First-principles data

According to GFN1-xTB (tight binding), Si₇C (P4̄3m, #215) has a volume of 19 A^3/atom.
At the PET-MAD-S 1.6 (machine-learned potential) level, MgGeN2 (P3m1) shows a volume of 12 A^3/atom.